| compound | space group | case | theory | remark | result |
|---|---|---|---|---|---|
| reaction AlH(CH3)2* → AlH(CH3)* + CH3* on Al-terminated RuAl(100) precovered with 3.1 (Cp) per nm² | - | 1.61 nm² cell | optB88-vdW//rev-vdW-DF2 | the same calculation in rev-vdW-DF2 missed its lab check on clean surfaces' barriers; no saddle, and the path may rise further | highest energy on the proposed pathway, referenced to products adsorbed on separate slabs 0.60 eV |
| MgO (magnesia) | No. 225 | As_Mg defect, neutral, 1 unpaired electron | PBEsol | - | on-site force constant of As along the softest direction 8.4 eV/Å²; on-site force constant of As along the intermediate principal axis 8.4 eV/Å²; largest eigenvalue of the on-site force-constant matrix of As 16.9 eV/Å² |
| the reaction Co(iPr-amd)2* → Co(CH3CH(CH3)NC(CH2)NCH(CH3)CH3)(iPr-amd)* + H* on Co/Si-terminated CoSi2(110) | - | iPr-amd: N,N'-diisopropylacetamidinate | r²SCAN+rVV10//rev-vdW-DF2 | this method puts whole depositions too far uphill; may be bound too weakly, as this method favours another spin | ΔE_rxn (species adsorbed separately) -0.34 eV |
| gaseous SiH2IOCH(CH3)2 | - | - | ωB97X-D3(BJ) | - | electric dipole moment 1.87 D |
| TiN(111) covered by 2/3 ML O + 1/3 ML OH, both on the N sites that continue the bulk lattice | - | Hf atom (in C11H24HfN3, which has no bond to the surface; bonded to 3 N and 5 C) of reacted HfCp(NMe2)3 (turned into C11H24HfN3 (with H from the slab, with no bond to the surface)), coverage 0.62 per nm² | r²SCAN ΔSCF on r²SCAN+rVV10 geometries | not checked against measurements; an idealized termination; other products may be lower; less sure for a transition metal in a compound | initial-state part of the Hf 4f7/2 shift (relative to Hf bonded to 3 N and 5 C in gaseous HfCp(NMe2)3, after adding the adsorbate-free surface's work function) 2.08 eV |
| α-Al2O3 | R-3c | Bi on Al's site, charge +2, no free-carrier scattering, 1e20 defects/cm³, averaged over directions | PBEsol (partly with r²SCAN force constants) + T-matrix and Boltzmann transport | the same calculation in r2SCAN missed its lab check on dopants that give free carriers; the defect's scattering is probably a little low; may not be converged in the phonon mesh | κ_L (300 K, defect IFC perturbation only) 31.1 W m-1 K-1 |
| amorphous indium gallium zinc oxide with an atomic ratio of In:Ga:Zn = 1:2:1 | - | Ga atom (bonded to 4 O; 3.28 Å from the defect) at interstitial H (charge -1; as a hydroxyl; nearest metals In at 2.7 Å, In at 2.9 Å, Ga at 3.1 Å, Ga at 3.2 Å and In at 3.2 Å) | r2SCAN | such values missed their lab check; a learned potential made the glass; metals trap two of the electrons, and in HSE06 such forms are almost never as stable as charge +1; includes a lasting rearrangement of the glass | ⁷¹Ga quadrupolar coupling constant C_Q 5.3 MHz; electric field gradient asymmetry parameter 0.76 |
| first transition state in the aqueous cleavage of the Ge-Ge bond of Ge(OH)2F-GeH3 (a cluster model of germanium) by HF2⁻ | - | 3 further explicit waters, etchant at 1 mol/L, associative path; at this point: Ge-F forms | B3LYP-D4/C-PCM | the vibrations don't confirm a saddle | Ge–Ge(leaving group) distance 2.433 angstrom; imag. freq. (abs. value) 26 1/cm; r(Ge–F, forming) 2.585 angstrom; attack angle relative to the bond to the leaving group 80 degrees |
| Ni2Al3 intermetallic | No. 164 | D513 structure, in tension along [0001], other stresses relaxed | r2SCAN | - | bond distance r_Ni–Al (bond with the largest elongation, ε_tensile = 12.5%) 2.776 angstrom; bond distance r_Ni–Al (bond with the largest elongation, ε_tensile = 15%) 2.848 angstrom; bond distance r_Ni–Al (bond with the largest elongation, ε_tensile = 17.5%) 2.921 angstrom; bond distance r_Ni–Al (bond with the largest elongation, ε_tensile = 20%) 3.010 angstrom; bond distance r_Ni–Al (bond with the largest elongation, ε_tensile = 22.5%) 3.105 angstrom; bond distance r_Ni–Al (bond with the largest elongation, ε_tensile = 25%) 3.194 angstrom |
| aqueous complex formation ([Sn(C2H3N3)(H2O)3]^2+ + C2H3N3 = [Sn(C2H3N3)2(H2O)3]^2+) | - | ligand, in any protonation state: 1,2,4-triazole | LC-ωPBE-D3(BJ)/SMD//B3LYP-D4 with no outer waters | the same calculation in ωB97M-V/SMD missed its lab check; the method's mean absolute error on like measurements is 10.4 log units | base-10 logarithm of the binding constant K at 25 °C -0.7 |
| H-covered Ge(001)-2×1 | - | reaction GeH2(g) + H* → GeH3* (insertion in a surface bond) at a surface Sn atom next to Ge, 2.56 nm² cell | HSE06-D3(BJ)//r²SCAN+rVV10 | not checked against measurements | ΔE_ads before reaction (negative if bound) -1.13 eV; energy of reaction, from isolated reactants to product -2.52 eV |
| hydroxylated monoclinic HfO2(-111) surface with terminal and bridging OH densities of 2.3 and 2.3 nm⁻², respectively | - | reaction O-H* + VOCl3 → O-VOCl2* + HCl (first ligand exchange), 1.31 nm² cell | RPBE//r²SCAN+rVV10 | not checked against measurements | ΔE_ads before reaction (negative if bound) -0.01 eV; net reaction energy including product desorption, from separated reactants to separated products 0.36 eV; E(separated products, best site found) − E(separated reactants) -0.50 eV |
| gas-phase dissociation SbMe2(NEtMe) → SbMe(NEtMe) + CH3 | - | - | B2GP-PLYP-D3(BJ)//ωB97X-D3(BJ) | not checked against measurements | bond strength (BDE, 0 K) 2.37 eV |
| 4H-silicon carbide | No. 186 | Ge_C defect, 4H polytype, hexagonal (h) C site, neutral | HSE06 (partly with r²SCAN force constants) + T-matrix | not checked against measurements | lowest phonon scattering resonance frequency (sharp or broad) from phase-shift analysis 5.3 THz |
| free-standing GeO2 in the rutile structure (P42/mnm, (110) slab, thickness = 6 cation layers) | - | 2×1 cell, bare, doped with 2 Al for Ge and 1 O vacancy per 36 Å² cell, dopants in the outermost cation layer | r²SCAN+rVV10 | not checked against measurements | mean Δ bond vector, doped vs undoped, in cation layer 1 from the dopant-side face 0.35 angstrom; mean Δ bond vector, doped vs undoped, in cation layer 2 from the dopant-side face 0.06 angstrom; mean Δ bond vector, doped vs undoped, in cation layer 3 from the dopant-side face 0.02 angstrom; mean Δ bond vector, doped vs undoped, in cation layer 4 from the dopant-side face 0.01 angstrom; mean Δ bond vector, doped vs undoped, in cation layer 5 from the dopant-side face 0.00 angstrom; mean Δ bond vector, doped vs undoped, in cation layer 6 from the dopant-side face 0.00 angstrom |
| gas-phase dissociative electron attachment e⁻ + NbPhCl4 → NbCl4⁻ + Ph | - | - | ωB97M-V//ωB97X-D3(BJ) | not checked against measurements | thermodynamic threshold (T = 0 K) -0.70 eV |